Simulation summary

## clean InAs(110), neutral Bi atom on As's site, 1.57 nm² cell
HSE06-D3(BJ)//r2SCAN+rVV10 results
remark: r2SCAN+rVV10 missed its lab check
E_seg(6→surface), negative = favourable: -0.63 eV
E_seg (layer 6 → layer 2), negative if favorable: -0.07 eV
ΔE_seg from layer 6 to layer 3, negative when the atom prefers layer 3: -0.11 eV
ΔE(6→4), negative when favorable: -0.02 eV